First-principles data

We ran ωB97X-D3(BJ) on the reactant complex of the gas-phase reaction Ti(N(CH3)2)4 + SiH3NHSiH3 → Ti(N(SiH3)2)(N(CH3)2)3 + HN(CH3)2 (singlet; second reactant: a molecular model of an imide bridge; surface modeled: silicon nitride) and found that its entropy change from the isolated reactants at 298 K and 1 bar is -162.5 J/(mol K) and its Hirshfeld charge of the first reactant fragment is 0.09 e.
We ran r²SCAN + T-matrix and Boltzmann transport on O-site Cl in α-Ga2O3 in R-3c (direction-averaged, defect charge +1, carrier-phonon scattering not included) (remark: this method missed its lab check on dopants that give free carriers; the defect's scattering is probably a little low) and found that its defect concentration nd that lowers κL by 10% at 300 K is 1.1e+20 cm^-3.
We ran HSE06 ΔSCF on r²SCAN+rVV10 geometries on a C atom (in C8H8O2Ru; bonded to H, 2 C and Ru; C-C 1.42 to 1.43 Å, C-Ru 2.16 Å; one of 2 alike) of the adsorbed product of the step Ru(chd)(CO)3 → Ru(chd)(CO)2* + CO (chd = 1,3-cyclohexadiene) on β-Si3N4(0001) with 6.0 NH2 and 6.0 NH per nm² (coverage 0.67 per nm²) (remark: not checked against measurements; the product may have lower forms) and found that its core-level C 1s binding-energy shift (relative to C bonded to H, 2 C and Ru in gaseous Ru(chd)(CO)3, C-C 1.43 to 1.51 Å, C-Ru 2.22 Å) is -1.15 eV.
When an O atom (bonded to 4 In; 3.90 Å from the defect) at an O vacancy holding one H (charge -1; as H on metal; the missing O was bonded to 3 In and 1 Zn; nearest metals In at 2.1 Å, In at 2.1 Å, In at 2.4 Å, Zn at 2.4 Å and Zn at 3.0 Å) in InGaZnO4 with an amorphous structure is calculated with LAK on r²SCAN geometries (remark: such values missed their lab check; a learned potential made the glass; it may ionize in a larger cell; metals trap two of the electrons, and in HSE06 such forms are almost never as stable as charge +1), the ¹⁷O C_Q is 2.90 MHz.
We ran LAK with a full core hole on r²SCAN geometries on an O atom (of a hydroxyl; neighbours Zn at 1.92 Å (which has 4 O), Zn at 2.08 Å (5 O), Zn at 2.09 Å (4 O); H at 1.003 Å; 1.0 Å from the defect) at interstitial H (charge +1; as a hydroxyl; nearest metals Zn at 2.5 Å, Zn at 2.6 Å, Zn at 2.6 Å, Zn at 2.7 Å and Zn at 2.7 Å) in amorphous Ga-Zn-O with Ga:Zn = 1:5 (1 eV line broadening, absolute energy scale set by the measured peak of ZnO) (remark: such values missed their lab check; a learned potential made the glass; includes a lasting rearrangement of the glass) and found that its E_onset (O K-edge, σ = 0.25 Mb) is 533.42 eV, its center of gravity of the O K-edge absorption from 528 to 548 eV is 539.88 eV, its energy of the 1st of 3 peaks in the oxygen K-edge X-ray absorption spectrum is 535.8 eV, its O K-edge absorption peak energy (2nd of 3 peaks) is 539.4 eV and its E_peak (O K-edge absorption, peak 3 of 3) is 546.0 eV.
When a Si atom (bonded to 3 O at 1.60 to 1.64 Å and 1 Si at 2.42 Å; 1.2 Å from the defect's centre; 1.8 Å into the amorphous SiO2 from the interface) at an O vacancy (charge 0; 0.6 Å into the amorphous SiO2 from the interface) in a stack of SiO2 on (110)-oriented Si0.75Ge0.25 strained to match the silicon lattice is calculated with HSE06 ΔSCF (remark: atoms' shifts narrowly missed their lab check; one small model of the interface; the frozen core made Si's shifts 12% too large in test molecules), the EB(Si 2p, with defect) − EB(Si 2p, same atom without defect) is -0.72 eV.
We ran rev-vdW-DF2//r²SCAN+rVV10 on the clean Ag(111) surface after uptake of 4.6 N atoms/nm² (surface unit cell of 0.86 nm²) (remark: a rebuilt layer, which a real surface needn't reach; r2SCAN+rVV10 missed its lab check on level shifts) and found that its work function is 5.00 eV and its Δφ vs. the unmodified surface is 0.26 eV.
We ran rev-vdW-DF2 on an ordered monolayer of the thiol C4H10S (R-SH → RS* + ½ H2, R = butyl) on bare CoSi2(111), ending in a Si-Co-Si trilayer (3.28 × 10¹⁴ molecules/cm², 2 per cell) (remark: this kind of calculation missed its lab check; such tilts were far too large) and found that its average tilt of the tails away from the perpendicular to the surface is 52 deg.
When randomly distributed Zr_Ti substitutional defects in TiSi2 in Fddd (74% of Ti sites, equivalent to 24.8 per 100 total lattice sites, no thermal vibrations, isotropic average) is calculated with LDA + Kubo-Greenwood on PBEsol geometries (remark: the extrapolation to zero broadening is over 20% unsure; unreliable and perhaps mostly an artifact, as the method gives even the perfect crystal a sizable resistivity), the residual (zero-temperature) resistivity is 4.0 μΩ-cm and the residual resistivity per unit defect concentration is 0.16 μΩ cm per % of sites.
When gaseous Mo(CH3O)I3 is calculated with PBE0-D3(BJ)//ωB97X-D3(BJ) (remark: the singlet is spin-contaminated, so the true gap may be twice this), the singlet energy relative to the triplet is 32.2 kJ mol⁻¹.
We ran HSE06 on r²SCAN+rVV10 geometries on polar o-HfO2 co-doped on the cation sublattice with La (3.12%) and P (3.12%) (zero stress, one Hf30LaPO64 SQS supercell, coherent switching, oxygen moving across the cation planes, Pbcm pathway) and found that its calculated bandgap energy (at the transition state) is 5.64 eV.
When Ti-site Ir in tetragonal SrTiO3 in I4/mcm (total spin moment of 1 μB in the 0 charge state and 0 μB in the -1 charge state) is calculated with r²SCAN (remark: the carrier changes its orbital on the way; depends on the cell's size; may include a distortion of the host itself; such barriers missed their lab check, and real ones can be far lower), the classical electron capture barrier at charge 0 from the configuration coordinate diagram is 0.06 eV, the Marcus barrier for electron capture in charge state 0 is 0.06 eV and the nonradiative hole capture barrier in the Marcus approximation, charge state -1 before capture is 0.14 eV.
We ran HSE06 on Os on Zr's site in monoclinic ZrO2 in P21/c (charge +2, spin 1, about C1 symmetry, nucleus: Os with 7 O at 1.88 to 2.10 Å, part of the defect and with the most spin) (remark: transition-metal guests' couplings missed their lab check; much of the isotropic part may be the PAW potential's error; the PAW potential made test molecules' isotropic parts too large; the orbital term is left out, and may be large; the isotropic part lacks core polarization; in a test radical the isotropic part was over 25% off the all-electron value) and found that its smallest-magnitude principal value of the ¹⁸⁹Os hyperfine tensor is -261 MHz, its intermediate-magnitude principal value of the ¹⁸⁹Os hyperfine tensor is -308 MHz and its principal ¹⁸⁹Os hyperfine coupling constant of largest magnitude is -354 MHz.
We ran HSE06 on r²SCAN geometries on a Zn atom (bonded to 4 O; 3.87 Å from the defect) at an O vacancy holding one H (charge -1; as H on metal; the missing O was bonded to 3 Ga; nearest metals Ga at 1.2 Å, Ga at 1.8 Å, Ga at 2.8 Å, Ga at 2.9 Å and Zn at 3.5 Å) in amorphous Ga-Zn-O with Ga:Zn = 2:1 (remark: such values missed their lab check; a learned potential made the glass; metals trap two of the electrons) and found that its C_Q (e²qQ/h) of ⁶⁷Zn is -23.6 MHz.
We ran optB88-vdW//rev-vdW-DF2 on the reaction Al(CH3CH(CH2)CH3)2(hfac)* → Al(CH3CH(CH2)CH3)2* + hfac* on Al/Cu-terminated θ-CuAl2(101) (hfac: hexafluoroacetylacetonate) (remark: this method puts whole depositions too far uphill; the surface itself rearranges) and found that its surface reaction energy ΔE, each adsorbate in its own cell is 0.49 eV.
When Si-site vanadium paired with the Si vacancy in 4H-SiC (4H polytype, charge -2, spin 1/2, on the hexagonal site of Si and the quasi-cubic site of Si, about C1 symmetry, nucleus: C with 4 Si at 1.87 to 1.91 Å, 2.93 Å from the atom with the most spin) is calculated with HSE06 (remark: the ground state is unsure), the principal ¹³C hyperfine coupling constant of smallest magnitude is 10.1 MHz, the ¹³C hyperfine principal value A2 (intermediate in magnitude) is 10.3 MHz, the largest-magnitude principal value of the ¹³C hyperfine tensor is 19.7 MHz and the core contribution to A_iso(¹³C) is -3.06 MHz.
We ran harmonic transition-state theory on rev-vdW-DF2 on the dissociation of adsorbed NbI5 into adsorbed NbI4 and I on the H-covered, Si-terminated NbSi2(10-12) surface (9.8 H nm⁻²) (1.53 nm² surface supercell) (remark: this method missed its lab check on clean surfaces' barriers; the surface itself rearranges; the layer rearranges into a higher form than its reference, and a lower one may exist; may be too fast, as any rise to the separated fragments isn't counted) and found that its log10 kf(200 °C) in s⁻¹ is 10.1, its log10 kf(300 °C) in s⁻¹ is 10.6 and its log10 kf(400 °C) in s⁻¹ is 10.9.
When the gas-phase abstraction Si(CH3)3(N(CH3)2) + NH2 → Si(CH2)(CH3)2(N(CH3)2) + NH3 is calculated with ωB97M-V//ωB97X-D3(BJ), the enthalpy change from reactants to products at 298 K is -23.4 kJ mol⁻¹, the reaction Gibbs free energy (T = 100 °C, p = 1 bar) is -25.3 kJ mol⁻¹, the reaction Gibbs free energy (T = 200 °C, p = 1 bar) is -25.6 kJ mol⁻¹, the reaction Gibbs free energy (T = 300 °C, p = 1 bar) is -26.0 kJ mol⁻¹ and the reaction Gibbs free energy (T = 400 °C, p = 1 bar) is -26.3 kJ mol⁻¹.
We ran r²SCAN+rVV10 on the IrO2/o-Hf0.5Zr0.5O2/IrO2 stack in short circuit ((001)-oriented Pca2_1 film, O-terminated (100) electrodes) (8 cation planes thick, ordered alloy, rutile IrO2 strained to fit the film, abrupt single-domain model, polarization counted from cubic fluorite, with 1/2 O removed and 1/2 F added for each outermost cation at its top interface, polarized toward the top interface) (remark: the same calculation in HSE06 missed its lab check; an electrode reconstructed; the film became distorted at an interface) and found that its Φn (P pointing away from the interface) is 3.68 eV, its φBn at the interface where P points from the film into the electrode is 1.92 eV, its EF − EV at the interface that the polarisation points away from is 0.92 eV and its hole injection barrier at the electrode to which the polarization points is 2.69 eV.
We ran HSE06-D3(BJ)//r²SCAN+rVV10 on the reaction O-H* + O-Al(acac)2* → (O)2Al(acac)* + Hacac (later ligand exchange; following O-H* + Al(acac)3 → O-Al(acac)2* + Hacac; the grafted Al is bonded to one O of the surface) on amorphous SiO2 with 4.1 OH per nm² (1.45 nm² cell) (remark: one patch of a glass that a learned potential made) and found that its calculated thin-slab Eg including surface states prior to reaction is 4.62 eV, its energy of the slab's highest occupied state with respect to vacuum prior to reaction is -6.59 eV, its lowest unoccupied orbital energy of the unreacted slab on the vacuum scale is -1.97 eV and its calculated E_LUMO − E_HOMO of the thin slab in the TS configuration (surface states counted) is 4.59 eV.
We ran DD-r²SCAN on a native N interstitial in 2H-AlN (total spin moment of 1 μB in the +2 charge state and 2 μB in the +1 charge state) (remark: such values missed their lab check) and found that its reorganisation energy λ for q = +2, starting at the q = +1 equilibrium geometry is 1.07 eV, its Huang–Rhys factor for lattice relaxation after the charge-state change +1 → +2, evaluated in charge state +2 is 28, its effective phonon energy at charge +2, +2/+1 configuration coordinate is 33 meV, its reorganisation energy λ for q = +1, starting at the q = +2 equilibrium geometry is 1.70 eV, its Huang–Rhys factor for lattice relaxation after the charge-state change +2 → +1, evaluated in charge state +1 is 26 and its effective phonon energy at charge +1, +2/+1 configuration coordinate is 61 meV.
When an O atom (neighbours Ga at 1.88 Å (which has 5 O), Zn at 1.95 Å (4 O), In at 2.11 Å (6 O); 2.21 Å from the defect) at an O vacancy (charge +2; the missing O was bonded to 1 In and 2 Ga; nearest metals Ga at 2.1 Å, Ga at 2.2 Å, In at 2.8 Å, In at 3.4 Å and In at 3.5 Å) in a-InGaZnO (In:Ga:Zn = 3:1:1) (1 eV line broadening, absolute energy scale set by the measured peak of ZnO) is calculated with r²SCAN with a full core hole (remark: such values missed their lab check; a learned potential made the glass), the E_onset (O K-edge, σ = 0.25 Mb) is 531.96 eV, the center of gravity of the O K-edge absorption from 528 to 548 eV is 538.43 eV, the energy of the 1st of 2 peaks in the oxygen K-edge X-ray absorption spectrum is 533.5 eV and the O K-edge absorption peak energy (2nd of 2 peaks) is 538.2 eV.
We ran LAK on r²SCAN geometries on an O atom (bonded to 1 In, 1 Ga and 1 Zn; 3.58 Å from the defect) at an O vacancy holding two H (charge +2; as one H on metal and a hydroxyl; the missing O was bonded to 1 In and 2 Ga; nearest metals Ga at 1.8 Å, In at 2.2 Å, Ga at 2.5 Å, Ga at 3.4 Å and Ga at 3.8 Å) in a-InGaZnO (In:Ga:Zn = 2:3:1) (remark: such values missed their lab check; a learned potential made the glass) and found that its ¹⁷O C_Q is 5.49 MHz.
When Hf-site Mg paired with Hf-site Ta in polar orthorhombic HfO2 in Pca21 (ground-state structure at each charge state q) is calculated with r²SCAN (remark: not checked against measurements), the lowest principal value of the force dipole tensor at defect charge q = -1, Fermi level at the top of the valence band (positive when it dilates the crystal) is -4.2 eV, the middle eigenvalue of the elastic dipole tensor, charge state -1, EF at the valence band maximum (positive for lattice expansion) is -2.2 eV and the largest principal value of the elastic dipole tensor in charge state -1 with the Fermi level at the VBM (positive for lattice expansion) is -0.5 eV.